Computed values

rev-vdW-DF2 gives N substituting for S (site 4 of 4) in PtSSe (space group P3m1) (8.33% N) a cell parameter a of 3.662 Å, a c of 19.56 Å, a doped-site bond distance d_avg, averaged over the 3 nearest neighbours of 2.205 Å and an atomic volume change ΔΩ/Ω0 of -1.891 %.
GGA-PBEsol predicts that AlBN2 (space group P3m1) has a cell parameter a of 2.850 Å, a c of 4.664 Å, a density ρ of 3.330 g/cm³, an avg. NN distance rNN of 1.641 Å and a smallest interatomic separation of 1.518 Å.
GGA-PBEsol gives Al4P3As (space group R3m, no. 160) a cell parameter a of 3.905 Å, a c of 38.27 Å, a density ρ of 2.719 g/cm³, an avg. NN distance rNN of 2.378 Å and a smallest interatomic separation of 2.368 Å.
GGA-PBEsol gives K4Cl3Br (space group R-3m) a cell parameter a of 4.466 Å and a c of 43.83 Å.